DFT results

r²SCAN+rVV10 predicts that a surface Zr atom (bonded to 5 O, and to O of the adsorbate; 1.0 Å below the adsorbate-free surface's top heavy atom) beside intact adsorbed acetone on clean (-111)-oriented monoclinic ZrO2 surface (coverage 0.75 per nm²) (remark: a bond of the surface opens) has a min. Zr-O bond distance of 2.07 Å, a largest bond length d(Zr–O) of 2.26 Å and a Zr–O bond length to the adsorbate of 1.98 Å.